Computed values

r2SCAN-D4//ωB97X-D3(BJ) predicts that the gas-phase dissociative electron attachment e⁻ + NiCl2(NMe3) → NiCl2⁻ + NMe3 (remark: not checked against measurements) has a thermochemical threshold at 0 K of -1.27 eV.

r2SCAN-D4//ωB97X-D3(BJ) gives the gas-phase dissociation In(CH2Ph)Cl2 → In(CH2Ph)Cl + Cl (remark: not checked against measurements) a bond dissociation energy at 0 K of 3.66 eV.

LAK ΔSCF on r2SCAN geometries gives an O atom (neighbours Ga at 1.83 Å (which has 4 O), Ga at 1.85 Å (4 O), Zn at 1.98 Å (5 O); 3.2 Å from the defect) at an O vacancy holding one H (charge +1; as H on metal; the missing O was bonded to 2 In and 2 Zn; nearest metals Zn at 2.0 Å, Zn at 2.0 Å, In at 2.1 Å, Zn at 3.2 Å and Ga at 3.3 Å) in melt-quenched amorphous InGaZnO4 (quench rate 270 K/ps) (remark: not checked against measurements; a learned potential made the glass; includes a lasting rearrangement of the glass; without the cell's charged background, about 0.2 eV higher per unit of positive charge) an O 1s core-level binding energy shift relative to the O average in the defect-free film of 0.11 eV.

HISS predicts that a threefold-coordinated Ga atom with one dangling bond and three N neighbours, near the interface between Al2O3 and Al0.25Ga0.75N(0001) (0.9 Å into the Al0.25Ga0.75N from interface 1, the Ga face, (0001), of Al0.25Ga0.75N against Al2O3, total charge 0, reaction: Ga-H + H2O → Ga-OH + H2) (remark: one path at one site in one model; not checked against measurements) has an Ea,fwd of 0.84 eV.

r2SCAN on r2SCAN+rVV10 geometries predicts that an N atom (bonded to 2 C and Hf, and to Rh of the surface; one of 3 alike) of intact adsorbed Hf(NMe2)4 on adsorbate-free Rh (111) facet (surface concentration Γ = 1.01 nm⁻²) has a ground-state partial charge on N from Bader analysis of -1.19 e, a final-state Bader charge of N, including the core-hole charge of -1.18 e and a number of electrons gained by the adsorbate on core-hole formation from Bader analysis, which overestimates the charge transfer of 0.66.

HSE06 ΔSCF predicts that a Si atom (bonded to 4 O at 1.60 to 1.68 Å; 1.4 Å into the amorphous SiO2 from the SiO2/HfO2 interface nearest the channel's lower face) in a stack of Si(001) channel with Al-doped HfO2/SiO2 as gate dielectric (remark: atoms' shifts narrowly missed their lab check; one small model of the interface; the frozen core made Si's shifts 12% too large in test molecules; includes this model's interface dipole) has a Si 2p core-level shift with respect to the mean binding energy in the silicon interior of 4.49 eV.

r2SCAN+rVV10//rev-vdW-DF2 predicts that the reaction Si2H6* + Br* → SiH3SiH2* + HBr* on Si-terminated TaSi2(10-12) (remark: the same calculation in rev-vdW-DF2 missed its lab check; an adsorbate has partly split) has an ETS − EIS, with the reactants adsorbed separately as the initial state of 1.65 eV.

PBEsol predicts that W2 cluster adsorbed on the bare (100) surface of distorted cubic TaN (remark: a soft, vacancy-free slab, unlike the real crystal; the same calculation in r2SCAN+rVV10 missed its lab check; reactions weren't searched for, so a lower one may exist) has an energy of the surface-bond-breaking configuration relative to the lowest-energy intact configuration of -0.56 eV.

harmonic transition-state theory on r2SCAN+rVV10//rev-vdW-DF2 predicts that the surface reaction CHCHCHC_ads → CHCHC_ads + CH_ads at the Al-terminated (001) surface of θ-CuAl2 (remark: the same calculation in rev-vdW-DF2 missed its lab check on barriers) has a base-10 logarithm of the forward reaction rate constant in s⁻¹ at 200 °C of -0.3, a base-10 logarithm of the forward reaction rate constant in s⁻¹ at 300 °C of 2.1, a base-10 logarithm of the forward reaction rate constant in s⁻¹ at 400 °C of 3.8 and a log10 of the reverse reaction rate per site in s⁻¹ at unit coverages and 300 °C of -0.2.

rev-vdW-DF2//r2SCAN+rVV10 gives the reaction Si2Cl6(g) → Si2Cl5* + Cl* (dissociative adsorption) at two neighbouring rebonded atoms at a step's foot (bare Si and bare Si) on otherwise H-covered Si(001)-(2×1) with SB steps (rebonded) (surface cell area 4.73 nm²) (remark: not checked against measurements) an adsorption energy before reaction (negative if bound) of -1.49 eV and an overall reaction energy, from the separated reactants to the product of -2.90 eV.

HSE06 gives a near-interface H_i at the GaN(0001)/pseudomorphic Al0.25Ga0.75N interface (5.2 Å into the Al0.25Ga0.75N from interface 2, the N face, (000-1), of GaN against Al0.25Ga0.75N, bonded to 1 Ga + 1 N at charge +1, bonded to 3 Ga at charge -1) (remark: one site in one model; this method missed its lab check; includes rebonding) a mass-weighted displacement ΔQ between charge states +1 and -1 of 7.7 amu^½ Å.

rev-vdW-DF2 predicts that the reaction Rh(Me-amd)(CO)2* → Rh(CO)2* + Me-amd* on Al/Rh-terminated RhAl(110) (Me-amd: N,N'-dimethylacetamidinate) has a stretched Rh-N bond length in the TS geometry (bond breaking) of 2.59 Å, a magnitude of the imaginary frequency at the transition state in the rigid-slab approximation of 62 cm^-1, a net adsorbate charge at the transition state from Bader analysis of -1.36 e and a ΔE_ZPE‡ for the forward reaction of -0.02 eV.

ωB97M-V//ωB97X-D3(BJ) predicts that the gas-phase dissociative electron attachment e⁻ + AsOBr → AsO⁻ + Br (remark: not checked against measurements) has a thermochemical threshold at 0 K of 1.48 eV.

r2SCAN with HSE06 band edges predicts that Pb at the Hf position in HfO4Zr in Cmmm, #65 (Δμi = 0 for all elements, relative to the elemental phases) (remark: not checked against measurements) has a defect formation energy E^f for a mid-gap Fermi level of 8.65 eV and a stable charge state q at midgap EF of 0.00 e.

transition-state theory on HSE06-D3(BJ)//r2SCAN+rVV10 gives the reaction O-H* + InCp → O-In* + CpH (InCp = (cyclopentadienyl)indium) on amorphous Al2O3 with 7.2 OH/nm² (1.11 nm² supercell, gas pressure 10 Pa) (remark: r2SCAN+rVV10 missed its lab check on sticking probabilities; one patch of a glass that a learned potential made; the slab has a lower form) a base-10 logarithm of the reverse rate coefficient in s⁻¹ at 250 °C of 6.5 and a log10 of the reactive uptake coefficient at 250 °C of -2.0.

CCSD(T)//ωB97X-D3(BJ) gives the gas-phase dissociation SbH2(NHMe) → SbH(NHMe) + H (remark: not checked against measurements) a bond dissociation energy at 0 K of 2.71 eV.